Calculated properties

1. α-cristobalite SiO2(101) slab with single (Q3) silanols at a coverage of 4.9 nm⁻², N atom (in C10H24MoN3; bonded to C and Mo; accepting an H bond from O; one of 2 alike) of the adsorbed product of the step O-H* + Mo(NtBu)2(NMe2)2 → O-Mo(NtBu)2(NMe2)* + HNMe2, surface coverage 0.61 nm⁻²: HSE06 ΔSCF on r²SCAN+rVV10 geometries (remark: not checked against measurements; the product may have lower forms) core-level N 1s binding-energy shift (relative to N bonded to C and Mo in gaseous Mo(NtBu)2(NMe2)2) 0.70 eV